Computed values

At the r2SCAN+SOC level, Bᵢ⁰ in C₈MoNb₂Ta₅ in C2/m, monoclinic (32-atom cell, from the pure elements) (remark: doubtful: it includes the strain energy of another functional's geometry) shows a ΔEf of 2.93 eV.
At the DFT (PBEsol) level, a (112̄0) slab of AsCTi₂ in R3̄m, rhombohedral (4.8 Å film) shows a specific surface energy of 2.22 J m⁻².
According to r2SCAN+rVV10, VNiGe in Pnma has a computed band gap of 0.00 eV.
According to MS-PBEl, Mo₂S₆Ti in Cm, monoclinic (remark: doubtful: it includes the strain energy of another functional's geometry) has an E_form of -0.84 eV atom⁻¹.
According to hybrid DFT (HSE06), a neutral Sr-on-La antisite in SrLa2RuO6 in R-3 (30-atom cell) has a computed maximum gap around the Fermi energy of 1.552 eV, a computed HOMO-LUMO energy gap ΔEHL of 1.552 eV, a net spin magnetic moment per cell of 7 μB and a maximum local spin moment of 1.843 μB.
According to DFT (r2SCAN), VW3Ir4 in Imm2 has an E_form of -0.25 eV atom⁻¹.
At the MACE-MPA-0 (machine-learned potential) level, the (11-20) surface of Hf4C2SiGe in P-6m2 (4.9 Å film) shows a specific surface energy of 2.05 J m⁻².
At the DFT (PBEsol) level, AlMo₂Ti₃ in P4/mmm, tetragonal shows a DOS within ~0.4 eV of EF of 1.018 states/eV per atom.
According to OFR2, Al₃IrMo₃Pt in P3, trigonal has a DOS within ~0.4 eV of EF of 0.770 states/eV per atom.
According to r2SCAN+D3(BJ), a neutral Se-on-Ga antisite (site 3 of 3) in In5Ga3TeSe7 in Pm (32-atom cell, from the pure elements) has a ΔEf of 2.20 eV.
In experiments on undoped CaF2 (Fm-3m), the band gap is 12.0 eV (approximate value). According to DFT (r2SCAN), Ba_Ca in calcium fluoride in Pnma, orthorhombic (6.25% Ba) has a computed maximum gap around the Fermi energy of 8.458 eV and a computed HOMO-LUMO energy gap ΔEHL of 8.458 eV.
At the WC level, Cl substituting for O (4-fold site) in MgCuVO4 in Cmcm (1 in 16) (remark: doubtful) shows a computed maximum gap around the Fermi energy of 0.890 eV.
At the DFT (LDA) level, a (100) slab of Al₄Mo in I4/m, tetragonal (6.5 Å film) (remark: doubtful: it includes the strain energy of another functional's geometry) shows a specific surface energy of 2.04 J m⁻².
At the r2SCAN+D4 level, the (010) surface of Na2HOBr in P21/m (5.6 Å film) shows a specific surface energy of 0.45 J m⁻².
At the hybrid DFT (HSE06) level, Mg₂Pb₃Se₂Te₃ in Immm, orthorhombic shows an E_form of -0.73 eV atom⁻¹.
At the hybrid DFT (HSE06) level, a (110) slab of BaCrF₈Sr₂ in P1̄, triclinic (3.5 Å film) shows a maximum local spin moment of 3.279 μB.